H2O on Ru(10-15) with 1.2 DMBD nm⁻² preadsorbed, 1.69 nm² cell, dmbd: 2,3-dimethylbutadiene by r²SCAN+rVV10//rev-vdW-DF2 (remark: the same calculation in rev-vdW-DF2 missed its lab check on clean surfaces) => energy of adsorption (negative = exothermic) -0.96 eV
MoO2Cl2 adsorbed on bare Si(111), with adatoms and rest atoms (2×2), molecularly adsorbed at 0.65 per nm² by r²SCAN+rVV10 (remark: this method missed its lab check; not fully relaxed; at best metastable, as a reacted form is lower in r2SCAN+rVV10) => adsorption energy, defined as E(adsorbate/surface) − E(surface) − E(free adsorbate) -2.96 eV
(CH3)3CNH2 adsorbed on Mo(110) with a precoverage of 1.7 C6H6 nm⁻², 1.75 nm² surface supercell by rev-vdW-DF2 (remark: this method missed its lab check on clean surfaces) => energy of adsorption (negative = exothermic) -1.14 eV
H2 adsorbed on Rh(111) precovered with 2.5 (MeCp) per nm², 1.57 nm² cell by optB88-vdW//rev-vdW-DF2 (remark: the same calculation in rev-vdW-DF2 missed its lab check on clean surfaces; an adsorbed state may be short-lived; only a state on top of the layer, and a chemisorbed one may have been missed; it may split as it lands) => energy of adsorption (negative = exothermic) -0.09 eV